formula	space group	system	functional	remark	result
zinc indium gallium oxide (ZnInGaO4)	R3m, no. 160	lead at the gallium position (Pb(Ga)), ordered model, charge +1, no free-carrier scattering, 1e20 defects/cm³	HSE06 (partly with r²SCAN force constants) + T-matrix and Boltzmann transport	the same calculation in r2SCAN missed its lab check on dopants that give free carriers; the defect's scattering is probably a little low; the real, disordered material conducts heat much less well	lattice thermal conductivity perpendicular to the c axis at 300 K 20.8 W/(m·K); lattice thermal conductivity along the c axis at 300 K 14.9 W/(m·K)
tin oxide (SnO2)	P4_2/mnm, no. 136	rutile-type structure, in tension along [110], other stresses relaxed	r2SCAN	past the first instability in r2SCAN	d_min(Sn–O) at peak stress (neighbor pairs of the unstrained lattice) 2.02 Å; d_max(Sn–O) at peak stress over pairs that are neighbors at zero strain 2.47 Å
free-standing (211) slab of antipolar orthorhombic (Pbca) Hf0.5Zr0.5O2 with 5 cation layers	-	indexed on a 10.0 × 5.2 × 5.1 Å cell, Hf and Zr in alternate planes, at -1.5% biaxial strain, bare	r²SCAN+rVV10	not checked against measurements	average bond distance in metal layer 1 counting from the face with the higher vacuum energy 2.109 Å; average bond distance in metal layer 2 counting from the face with the higher vacuum energy 2.128 Å; average bond distance in metal layer 3 counting from the face with the higher vacuum energy 2.129 Å; average bond distance in metal layer 4 counting from the face with the higher vacuum energy 2.129 Å; average bond distance in metal layer 5 counting from the face with the higher vacuum energy 2.108 Å
ordered ZnSe0.25S0.75	P-43m, no. 215	palladium at the zinc position (Pd(Zn)), an ordered alloy	DD-RSH-CAM	-	nearest-neighbour Pd–S distance, charge state +1 2.35 Å; Pd dopant offset from the lattice site at q = +1 0.03 Å; nearest-neighbour Pd–S distance, charge state 0 2.38 Å; Pd dopant offset from the lattice site at q = 0 0.25 Å; nearest-neighbour Pd–S distance, charge state -1 2.35 Å; Pd dopant offset from the lattice site at q = -1 0.41 Å
Sc2Al	P63/mmc	randomly placed Al atoms on Sc sites, 5.9 per 100 lattice sites, or 9% of the Sc sites	PBEsol	-	rms displacement u_rms of atoms from their lattice sites 0.17 Å; ε_max, largest principal strain against the volume-matched perfect crystal, in any cell, ±2 pp 0.3 %
Al(CH3)2Cl* → Al(CH3)Cl* + CH3* on Al-terminated Al3Ti(110) with 3.6 N(CH3)2 nm⁻² preadsorbed	-	1.4 nm² cell	rev-vdW-DF2	this method missed its lab check on clean surfaces' barriers; an adsorbed state may be short-lived; the layer rearranges into a higher form than its reference, and a lower one may exist; no saddle, as the path falls straight to the products	maximum energy along the proposed reaction path, relative to the adsorbed reactant 0.21 eV
gas-phase protolysis Hf(N(CH3)2)3Cp + CH3OH → Hf(N(CH3)2)3(CH3O) + CpH	-	-	ωB97M-V//ωB97X-D3(BJ)	this method missed its lab check on transition metals' reaction enthalpies	ΔrH(298 K) 12.7 kJ mol⁻¹; Gibbs free energy of reaction at 100 °C and 1 bar 0.1 kJ mol⁻¹; Gibbs free energy of reaction at 200 °C and 1 bar -1.9 kJ mol⁻¹; Gibbs free energy of reaction at 300 °C and 1 bar -3.7 kJ mol⁻¹; Gibbs free energy of reaction at 400 °C and 1 bar -5.2 kJ mol⁻¹
bare m-ZrO2(-111) surface	-	F atom (bonded to Zr of the surface) of reacted SF4 (split into F3S (on O and Zr) and F (on Zr)), coverage 0.75 per nm²	HSE06 ΔSCF on r²SCAN+rVV10 geometries	not checked against measurements; other products may be lower	F 1s binding energy shift with respect to the mean F bonded to S in the free SF4 molecule (4 atoms) -4.88 eV